First-principles data

4H-carborundum, Mg_Si–S_C pair, 4H polytype, charge +1, spin 1/2, on the quasi-cubic site of C and the quasi-cubic site of Si, about C1 symmetry, nucleus: Si with 4 C at 1.85 to 1.90 Å, 1.85 Å from the atom with the most spin; HSE06 hybrid DFT (remark: the isotropic part lacks core polarization); ²⁹Si HFC Axx (principal value of smallest magnitude): 25.3 MHz; median-magnitude eigenvalue of A(²⁹Si): 26.2 MHz; ²⁹Si HF tensor principal value Aii (largest in magnitude): 26.5 MHz
Ga-Zn-O in the amorphous phase (Ga:Zn at. ratio 1:5), O atom (bonded to 4 Zn at 1.96 to 2.06 Å) (the lower in coupling of 2 such), pristine, quenched model 5; HSE06 on r2SCAN geometries (remark: such values missed their lab check; a learned potential made the glass); C_Q(¹⁷O): 2.25 MHz
Ge(100)-(2×1):H,OH (one OH and one H per dimer, every OH on the same side of the row) after substituting F for 1.6 OH per nm², lateral cell area of 1.28 nm²; r2SCAN+rVV10; N_broken (back bonds, per cell): 0
pristine (010) facet of β-phase Ga₂O₃, surface Ga atom (bonded to 3 O, and to F of the adsorbate; 0.1 Å below the adsorbate-free surface's top heavy atom) beside reacted hexafluorobutadiene (split into F (on Ga) and C4F5 (on Ga and O)), θ = 0.73 nm⁻²; r2SCAN+rVV10 (remark: the surface is metastable, as it has a lower form; other products may be lower); shortest Ga–O bond: 1.81 angstrom; longest Ga–O bond length: 1.88 angstrom; d(Ga–F_ads): 1.77 angstrom